Simulation summary

When a surface Mo atom (bonded to 10 Mo, and to 2 C of the adsorbate; level with the adsorbate-free surface's top heavy atom) beside intact adsorbed Mo(CO)6 on bare Mo(110) surface (surface coverage 0.89 nm⁻²) is calculated with r²SCAN on r²SCAN+rVV10 geometries (remark: partly dissociated, with a bond stretched by over 18%), the ground-state partial charge on Mo from Bader analysis is 0.32 e and the Bader charge of Mo with the core hole (hole charge included) is -0.14 e.